At the DFT-r2SCAN level, substitutional zinc on the yttrium site in cubic O3Y2 (on the Y site with 6 O neighbours at a mean 2.28 Å, net spin 0 μB at charge -1 and 1 μB at charge -2) (remark: it has rearranged away from the named sites; one charge is never the lowest (negative U); one charge would lose its carrier to a band; the host also self-traps holes; such energies were too low in their lab check) shows a vertical PL energy, valence band hole captured by the defect at q = -2 of 3.07 eV.
At the DFT-HSE06 level, a pair made of substitutional cadmium on the gallium site and substitutional scandium on the gallium site in hexagonal GaN (charge 0, spin 1/2, about Cs symmetry, nucleus: Ga with 4 N at 1.89 to 1.96 Å, 3.92 Å from the atom with the most spin, mean of 2 alike) (remark: the isotropic part lacks core polarization) shows a smallest-magnitude principal value of the ⁶⁹Ga hyperfine tensor of -10.7 MHz, an intermediate-magnitude principal value of the ⁶⁹Ga hyperfine tensor of -11.0 MHz and a ⁶⁹Ga principal hyperfine coupling constant (largest in magnitude) of -11.5 MHz.